Calculated properties

RPBE//rev-vdW-DF2 run on Zn(C2H5)* + MoO2F2* → Zn(C2H5)F* + MoO2F* on Mo(110) (remark: this method puts whole depositions too far uphill) finished: ΔE_rxn (species adsorbed separately) = 0.75 eV
rev-vdW-DF2 run on splitting of an adsorbed P2 molecule into 2 P adatoms on Ru(10-15) (remark: not checked against measurements) finished: ΔE_rxn (species adsorbed separately) = -1.78 eV
rev-vdW-DF2 run on reaction Rh(acac)(CO)2* + O* → Rh(CO)2* + CH3C(O)2CHC(CH3)O* on Rh(211), acac: acetylacetonate (remark: this method puts whole depositions too far uphill) finished: ΔE_rxn (species adsorbed separately) = 0.53 eV
RPBE//r2SCAN+rVV10 run on Si(111), with one H on each top Si atom, etch step (*Si)SiI3 + I(g) → *Si• + SiI4(g) (I• breaking the last Si-Si back bond), 1.15 nm² cell (remark: not checked against measurements; its electronic state is in doubt; without the halogen atom's spin-orbit coupling) finished: reaction energy from the separated reactants to the adsorbed products, before desorption = -0.72 eV
rev-vdW-DF2//r2SCAN+rVV10 run on otherwise Cl-terminated Si(001)-(2×1), reaction Br* + H* → HBr(g) (recombinative desorption) at the two atoms of one dimer (Ge-Br and Ge-H), 2.36 nm² supercell (remark: not checked against measurements) finished: E(separated products) − E(initial state) = 1.98 eV, reaction energy (to the adsorbed products, before desorption) = 1.30 eV, gaseous product desorption energy = 0.68 eV
ωB97M-V//r2SCAN+rVV10 run on a-SiO2 (4.1 OH/nm²), reaction AcOH → OAc* + H* (by O-H scission, opening one of the surface's Si-O bonds; AcOH = acetic acid), 1.45 nm² supercell (remark: not checked against measurements; one patch of a glass that a learned potential made; the slab has a lower form) finished: adsorbed-product state energy with respect to the isolated reactants = -0.93 eV
optB88-vdW//rev-vdW-DF2 run on SiClCH3* ⟶ SiCH3* + Cl* at the Si-terminated (011) facet of IrSi (lattice constants b < a < c) (remark: not checked against measurements) finished: ΔE_rxn (species adsorbed separately) = 0.05 eV
RPBE//r2SCAN+rVV10 run on β-Si3N4(0001) terminated with 6.0 NH2 and 6.0 NH groups per nm², reaction N-H* + N-SiH3* → (N)2SiH2* + H2 (later ligand exchange; following N-H* + SiH3(NiPr2) → N-SiH3* + HNiPr2; the grafted Si is bonded to one NH of the surface), 1.50 nm² surface cell (remark: not checked against measurements) finished: net reaction energy to the desorbed, separated products = 0.23 eV, E_rxn, adsorbed final state, no desorption = 0.26 eV, product desorption energy = -0.02 eV
optB88-vdW//r2SCAN+rVV10 run on amorphous TiO2 with 4.1 OH per nm², reaction O-H* + MoCl5 → O-MoCl4* + HCl at a full inhibitor layer of trimethoxy(propyl)silane (bound by Si(nPr)(OMe)3 + H* → SiC5H13O2* + CH4O; 2.0 per nm²), 1.46 nm² cell (remark: not checked against measurements; one patch of a glass that a learned potential made; the separated products may be too high) finished: reaction energy to the fully separated products, referenced to the separated reactants = -0.09 eV
r2SCAN+rVV10 run on bare AlN(10-10), etch step F2(g) → F (on 1 Al) + F (on 1 N) (F2 breaking its F-F bond), 0.93 nm² cell (remark: not checked against measurements) finished: reaction energy from separated reactants to product = -6.29 eV
rev-vdW-DF2 run on SiH3SiH2SiH2* → SiH2SiH2* + SiH3* over the Si-terminated (011) facet of RhSi (MnP-type structure, b < a < c) (remark: not checked against measurements) finished: ΔE_rxn (species adsorbed separately) = -0.92 eV
optB88-vdW//rev-vdW-DF2 run on SiCl2OCH3(ads) → CH3O(ads) + SiCl2(ads) on TaSi2(10-12) with Si termination (remark: not checked against measurements) finished: ΔE_rxn (species adsorbed separately) = 0.29 eV
ωB97M-V//r2SCAN+rVV10 run on ZnO(0001) (wurtzite, hydroxylated, bridging OH 5.6/nm²), reaction O-H* + HfCl4 → O-HfCl3* + HCl, 1.08 nm² supercell (remark: not checked against measurements; other bonds change too; the polar slab has an unscreened field) finished: adsorbed-product state energy with respect to the isolated reactants = -2.87 eV, reaction energy to the fully separated products, referenced to the separated reactants = -2.24 eV, by-product desorption energy = 0.63 eV
rev-vdW-DF2 run on SiH3OCH(CH3)2* → CH3CH(CH3)O* + SiH3* on the Si-terminated C49-TiSi2(021) surface (a < c < b) (remark: not checked against measurements) finished: ΔE_rxn (species adsorbed separately) = -1.37 eV
rev-vdW-DF2 run on surface step Zn(C2H5)(acac)* → Zn(C2H5)* + acac* on the Ni(111) surface, acac: acetylacetonate (remark: this method puts whole depositions too far uphill) finished: ΔE_rxn (species adsorbed separately) = -0.14 eV
rev-vdW-DF2 run on Si2H6* decomposition to 2 SiH3* on the acetylacetonate-covered Ir(111) surface (1.9 ligands/nm²), 1.61 nm² cell, acac: acetylacetonate (remark: not checked against measurements; an adsorbed state may be short-lived; only a state on top of the layer, and a chemisorbed one may have been missed; it may split as it lands; a bond is so stretched that an adsorbate may be little more than its pieces) finished: ΔE_rxn (species adsorbed separately) = -3.85 eV
r2SCAN+rVV10//rev-vdW-DF2 run on NH3* → NH2* + H* on Si-terminated TiSi(210) (b < c < a) (remark: not checked against measurements) finished: ΔE_rxn (species adsorbed separately) = 0.27 eV
r2SCAN+rVV10//rev-vdW-DF2 run on CH2C(ads) → CHC(ads) + H(ads) on hexagonal MoSi2(10-11) (Si termination) (remark: not checked against measurements) finished: ΔE_rxn (species adsorbed separately) = -0.18 eV
rev-vdW-DF2 run on CNH* → NH* + C* reaction on aluminum-terminated θ-CuAl2(001) (remark: not checked against measurements) finished: ΔE_rxn (species adsorbed separately) = -1.27 eV
rev-vdW-DF2//r2SCAN+rVV10 run on a-HfO2 (6.7 OH/nm²), reaction O-[C4H12NSi]* + HfCp2Me2 → O-Hf(C5H5)2Me* + [C4H12NSi]Me (HfCp2Me2 = bis(cyclopentadienyl)dimethylhafnium) at a full inhibitor layer of bis(dimethylamino)dimethylsilane (bound by SiMe2(NMe2)2 + H* → SiC4H12N* + C2H7N; 1.7 per nm²), less one molecule per cell,, 1.19 nm² supercell (remark: not checked against measurements; one patch of a glass that a learned potential made; other bonds change too) finished: adsorbed-product state energy with respect to the isolated reactants = -0.84 eV, reaction energy to the fully separated products, referenced to the separated reactants = -0.19 eV
rev-vdW-DF2//r2SCAN+rVV10 run on Cu(100), with half a layer of Cl in fourfold hollows (c(2×2)), reaction Cl* + BuSH → SBu* + HCl (BuSH = butanethiol), 1.01 nm² cell (remark: not checked against measurements) finished: adsorbed-product state energy with respect to the isolated reactants = -0.08 eV, reaction energy to the fully separated products, referenced to the separated reactants = 0.20 eV, ΔE_r for non-interacting reactants going to non-interacting products, with the surface annealed = 0.09 eV, by-product desorption energy = 0.27 eV
optB88-vdW//rev-vdW-DF2 run on the reaction TiF* → Ti* + F* on N/Ti-terminated TiN(100) (remark: this method puts whole depositions too far uphill) finished: ΔE_rxn (species adsorbed separately) = 1.02 eV
rev-vdW-DF2 run on fragmentation of surface-bound SiIOCH(CH2N(CH3)2)(CH3) into SiI and 1-dimethylamino-2-propanolate (dmap) adsorbates on NiSi2(111) with silicon termination, dmap: 1-dimethylamino-2-propoxide (remark: not checked against measurements) finished: ΔE_rxn (species adsorbed separately) = -0.35 eV
optB88-vdW//rev-vdW-DF2 run on NH + O → OH + N (all species adsorbed on Ni-terminated δ-Ni2Si(100), indexed with b < a < c) (remark: not checked against measurements) finished: ΔE_rxn (species adsorbed separately) = 0.51 eV
r2SCAN on r2SCAN+rVV10 geometries run on amorphous SrTiO3, reaction Ti-O + H2O → Ti-OH + H-O of one molecule with one Ti-O bond, at one 1.76 Å bond picked for a low transition state, with the attacked Ti bonded to 5 O, and the leaving O to 1 Ti and 2 Sr at angles of 96° and 141° to the bond (remark: the same calculation in r2SCAN+rVV10 missed its lab check on reaction energies; a learned potential made the glass; other bonds change too; the search is unsure in glasses with a metal; the attacked bond doesn't fully break) finished: overall reaction energy from the free gas molecule and guest-free glass to the product (negative if downhill) = -0.81 eV